r²SCAN+rVV10 run on freestanding (111)-oriented nonpolar Pbcn Hf0.5Zr0.5O2 thin film with a thickness of 4 cation layers, pristine surface, alternating planes of hafnium and zirconium, indexed using lattice parameters 4.9, 5.7 and 5.2 Å (remark: not checked against measurements; it may have no barrier to the lower form; only metastable) finished: mean d(M–O_2c) on the higher-E_vac face = 1.98 Å, average Bader charge of O bonded to 2 cations at the surface with the higher vacuum level = -1.26 e, mean d(M–O_3c) on the higher-E_vac face = 2.13 Å, average Bader charge of O bonded to 3 cations at the surface with the higher vacuum level = -1.36 e
HSE06 ΔSCF on r²SCAN+rVV10 geometries run on OH-terminated m-HfO2(-111) (terminal OH: 2.3 nm⁻², bridging OH: 2.3 nm⁻²), O atom (in C9H21O3Ti; bonded to C and Ti) of the adsorbed product of the step O-H* + Ti(OiPr)4 → O-Ti(OiPr)3* + iPrOH, at a coverage of 0.76/nm² (remark: its lab check passed, but had no case like this; the product may have lower forms) finished: oxygen 1s ionisation energy referred to the adsorbate-free surface's vacuum level after calibration against a single measured line = 536.26 eV, O 1s relative binding energy (substrate line set to zero) = 1.06 eV
rev-vdW-DF2 run on reaction Ru(EtCp)(dmpd)* → Ru(CH3C(CH2)CC(CH2)CH3)(EtCp)* + H* on Ru(10-11), dmpd: 2,4-dimethylpentadienyl finished: breaking C-H bond distance at the TS = 1.60 Å, imaginary frequency of the transition state (magnitude, rigid slab) = 1010 cm^-1, Bader charge on the adsorbate in the transition state (net) = -0.29 e, ΔZPE‡ (forward) = -0.21 eV
RPBE on r²SCAN+rVV10 geometries run on one Ir atom on free-standing graphene with a divacancy (remark: not checked against measurements; leaving the opening costs more) finished: through-sheet diffusion barrier from where the atom lands = 0.96 eV
PBE0-D3(BJ)//ωB97X-D3(BJ) run on gas-phase ion-pair dissociation e⁻ + TeHBr → TeBr⁺ + H⁻ + e⁻ (remark: not checked against measurements) finished: reaction threshold energy from thermochemistry at 0 K = 10.54 eV
HSE06 ΔSCF on r²SCAN+rVV10 geometries run on bare α-Al2O3(0001), N atom (bonded to 3 H, and to Al of the surface) of intact adsorbed NH3, coverage 0.73 per nm² (remark: not checked against measurements) finished: N 1s core-level shift with respect to N bound to 3 H atoms in gaseous NH3 = 1.87 eV
DD-PBE0 on HSE06 geometries run on β-Si3N4, interstitial H atom adjacent to a Si-on-N antisite, charge -1, spin 1/2, on the N site with 3 Si at a mean 1.74 Å, about C1 symmetry, nucleus: Si with 3 N at 1.71 to 1.79 Å and 1 Si at 2.14 Å, 2.14 Å from the atom with the most spin (remark: this charge is never the stable one; the isotropic part lacks core polarization) finished: ²⁹Si isotropic hyperfine coupling constant = 23.6 MHz, anisotropic ²⁹Si hyperfine constant b (A∥ = a + 2b) = -2.33 MHz
HSE06 run on α-quartz SiO2, interstitial B atom, energetically preferred configuration in each charge state (remark: not checked against measurements) finished: ε(+1/-1) − E_VBM at ΔV/V = -1.5% (hydrostatic) = 4.748 eV, ε(+1/-1) − E_VBM at ΔV/V = +1.5% (hydrostatic) = 4.724 eV, (+1/-1) charge transition level above the VBM at -2% biaxial strain in the (001) plane = 4.826 eV, Fermi level above EV at which the stable charge state changes between +1 and -1, for the lowest-energy defect orientation at -1% strain under uniaxial stress along [100] = 4.767 eV, Fermi level above EV at which the stable charge state changes between +1 and -1, for the lowest-energy defect orientation at +1% strain under uniaxial stress along [100] = 4.750 eV
PBEsol run on anatase (TiO2)_8 containing 4 substitutional Hf at Ti positions, one special quasirandom structure, stress-free, space group P21, axes of the ideal anatase cell ordered a ≤ b (remark: not checked against measurements; the cell is polar, so this may be a frozen ferroelectric's response; includes local shifts around the defects) finished: ionic polarization P_ion (nominal charges) = 3.5 μC cm⁻²
rev-vdW-DF2 run on HN(CH3)2* → N(CH3)2* + H* on the Mo/N-terminated β-Mo2N(001) surface finished: breaking N-H bond distance at the TS = 1.54 Å, imaginary frequency of the transition state (magnitude, rigid slab) = 1268 cm^-1, Bader charge on the adsorbate in the transition state (net) = -0.44 e, ΔZPE‡ (forward) = -0.28 eV
LAK + Boltzmann transport with a constant relaxation time run on MgIn (space group #123), r2SCAN-relaxed structure (remark: the same calculation in r2SCAN missed its lab check on Hall coefficients for a constant mean free path; the mean Hall coefficient's sign depends on the scattering that is assumed) finished: weak-field ordinary Hall coefficient at 295 K with the magnetic field along the a axis = -0.184 ×10⁻¹⁰ m³/C, RH (ordinary, B → 0, B ∥ c, T = 295 K, negative if electron-like) = -0.019 ×10⁻¹⁰ m³/C, low-field ordinary Hall constant at 295 K, averaged over field directions (positive if hole-like) = -0.129 ×10⁻¹⁰ m³/C
PBEsol ΔSCF on HSE06 geometries run on HfO2/SiO2 gate stack on Si(110), O atom (bonded to 2 Si at 1.61 to 1.67 Å with an angle of 141°; 3.3 Å from the defect's centre; 0.6 Å into the amorphous SiO2 from the Si/SiO2 interface at the channel's lower face) at a Si dangling bond (backed by three Si, a centre of the Pb family) (charge -1; 0.6 Å into the Si from the Si/SiO2 interface at the channel's lower face) in a stack (remark: atoms' shifts narrowly missed their lab check; one small model of the interface) finished: O 1s chemical shift relative to the same atom in the absence of the defect = -0.39 eV, O 1s ΔBE, initial-state part (with defect minus without, same atom) = -0.38 eV, O 1s ΔBE, final-state part (with defect minus without, same atom) = -0.01 eV
rev-vdW-DF2 run on beta-PtI2 finished: maximum phonon frequency without LO-TO splitting = 191 cm^-1, E_ZPE = 0.019 eV/atom, vibrational contribution to the molar entropy at 298 K, per mole of formula units = 142.7 J/(mol K)
scalar-relativistic r²SCAN run on pair of neutral H and N atoms in vacuum, lowest-lying state found, measured from the free-atom dissociation limit (remark: not checked against measurements) finished: two-body interaction energy at 0.05 Å separation = 1540.0 eV, two-body interaction energy at 0.07 Å separation = 1000.3 eV, two-body interaction energy at 0.1 Å separation = 616.3 eV, two-body interaction energy at 0.125 Å separation = 447.7 eV, two-body interaction energy at 0.15 Å separation = 340.3 eV, two-body interaction energy at 0.2 Å separation = 212.6 eV
r²SCAN+rVV10 run on otherwise clean Si(001)-2×1 under +3.0% in-plane strain, reaction BH2* → BH* + H* (decomposition of an adsorbed fragment; the group's H moves to a surface Si atom that is three or more bonds from its site, and its B atom bonds to a surface Si atom that is two bonds from its site) at the two atoms of one dimer (Si-BH2 and Si-H), 2.51 nm² surface cell (remark: a bare dimer is flat rather than buckled in some state; on this stretched face a flat dimer may be lower; the surface rearranged as it relaxed) finished: ΔE_ZPE of activation = -0.12 eV
rev-vdW-DF2 with spin-orbit coupling run on a parallel bilayer of WS2 midway between AbA BcB and AbA CaC stacking, sites lettered from the bottom, anions in capitals, doped by two symmetric gates, carriers at 300 K, atoms held fixed (remark: not checked against measurements) finished: electronic free energy vs. AbA BcB stacking (p = 3×10¹³ cm⁻²) = 16.28 meV per unit cell, electronic free energy vs. AbA BcB stacking (p = 1×10¹³ cm⁻²) = 15.74 meV per unit cell, electronic free energy vs. AbA BcB stacking (p = 0.3×10¹³ cm⁻²) = 15.48 meV per unit cell, electronic free energy relative to AbA BcB stacking with no carriers = 15.36 meV per unit cell, electronic free energy measured from the AbA BcB registry at an n-type carrier density of 0.3×10¹³ cm⁻² = 15.37 meV per unit cell, electronic free energy measured from the AbA BcB registry at an n-type carrier density of 1×10¹³ cm⁻² = 15.37 meV per unit cell
ωB97M-V/C-PCM//B3LYP-D4 run on cleavage of the Si–Ge bond by H3PO4 in water for the SiH2(GeH3)-GeH3 cluster model of SiGe, 1 M etchant, +3 explicit H2O, direct reaction, no adduct formed (remark: this method missed its lab check; ωB97M-V's barriers for Ge and SiGe are far above those from measured etch rates) finished: ΔG‡ at 25 °C (maximum rise in G from the reactants or any prior minimum) = 119.5 kJ mol⁻¹, log10(k_Eyring/s⁻¹) per bond at 25 °C with 1 mol/L etchant = -8.1
r²SCAN ΔSCF run on amorphous phase of InGaZnO4 (270 K/ps quench), In atom (with a share of the trapped electrons; neighbours O at 2.11, 2.18, 2.19, 2.44 and 2.58 Å; nearest metal Ga at 2.72 Å; 1.71 Å from the defect) at an O vacancy (charge 0; the missing O was bonded to 2 In and 1 Ga; nearest metals Ga at 1.6 Å, In at 1.7 Å, In at 2.5 Å, In at 3.5 Å and In at 3.5 Å) (remark: not checked against measurements; a learned potential made the glass) finished: XPS chemical shift ΔEb of the In 3d level relative to its mean in the defect-free film = -0.03 eV
r2SCAN run on In-Ga-Zn oxide (amorphous, 2:1:1 metal atomic ratio), Ga atom (bonded to 5 O at 1.85 to 1.97 Å), defect-free, melt-quenched sample 1 (remark: such values missed their lab check; a learned potential made the glass) finished: ⁷¹Ga C_Q = 7.2 MHz, quadrupolar asymmetry parameter ηQ = 0.54
r2SCAN run on Hf0.5Zr0.5O2 in the monoclinic P21/c structure with 1.56% O-site vacancies, uncompensated, Hf16Zr16O63 SQS supercell, one configuration, matched to the polar phase's (111) plane at +2% biaxial strain, own lowest-energy orientation (remark: not checked against measurements) finished: mean static relative permittivity at constant strain = 20.2, out-of-plane static dielectric constant (constant strain, long axis ~55° and twofold axis ~55° from the film normal, normal inside the obtuse angle) = 20.9, mean high-frequency relative permittivity = 5.04, smallest principal component of the clamped static dielectric tensor = 16.6, intermediate principal static κ at fixed strain = 21.6, highest principal component of the static clamped-strain permittivity = 22.3
LC-ωPBE-D3(BJ)/SMD//B3LYP-D4 run on the aqueous cleavage of the B-N bond of B(OH)2-NHB(NH2)2 (a cluster model of boron nitride) by water, 3 further explicit waters, in pure water, associative path (remark: this method missed its lab check) finished: ΔG‡ at 25 °C (maximum rise in G from the reactants or any prior minimum) = 81.9 kJ mol⁻¹, base-10 logarithm of the per-bond Eyring rate (s⁻¹) in neat water at 25 °C = -1.5
one-shot HSE06 on r²SCAN+rVV10 orbitals and geometries run on unsupported 6-cation-layer (100) slab cleaved from ferroelectric o-ZrO2 (Pca21), polarization axis c, -3% applied biaxial strain, adsorbate-free (remark: not checked against measurements) finished: surface formation energy (mean of both faces, relative to the equally strained crystal) = 1.42 J/m2, E − E_bulk(monoclinic P21/c, unstrained) = 497.3 meV per cation, energy of the equally strained parent crystal relative to the unstrained bulk monoclinic (P21/c) phase = 140.7 meV per cation
HSE06 + Boltzmann transport with a constant mean free path run on C14 Laves phase Mg2Cu3Si, r2SCAN-relaxed structure (remark: the same calculation in r2SCAN missed its lab check; so anisotropic that a polycrystal's value can lie far from the mean) finished: apparent carrier density 1/(e·abs(⟨RH⟩)) at 295 K = 4.70 ×10²² cm⁻³, μH/λ at 295 K (mean free path λ in nm) = 0.883 cm²/(V s)
PBEsol on HSE06 geometries run on wurtzite GaN, substitutional Cu impurity at the Ga site, charge 0, spin 1, about Cs symmetry, nucleus: N with 3 Ga at 1.95 to 1.96 Å and 1 Cu at 1.99 Å, 1.99 Å from the atom with the most spin, mean of 2 alike finished: isotropic part of the nitrogen-14 hyperfine tensor = 12.3 MHz, ¹⁴N anisotropic hyperfine constant b (A∥ = a + 2b) = 6.01 MHz, ¹⁴N NQCC = 1.11 MHz, integrated spin magnetization in the atom's Voronoi volume = 0.284 electrons